First-principles data

When the band of the bend of CH bonded to two C and Hf (mixed with the C-C stretch of CH bonded to two C and Hf; the highest in wavenumber of 6 such; 2 modes per cell) at the reacting site after the step Si-H* + HfCp(NMe2)3 → Si-Hf(C5H5)(NMe2)2* + HNMe2 on Si(100)-(2×1), with one H on each dimer atom (1.2 nm² cell) is calculated with PBEsol (remark: not checked against measurements; the product may have lower forms; rough, from few k-points), the IR intensity per cell summed over both in-plane directions is 10 km/mol.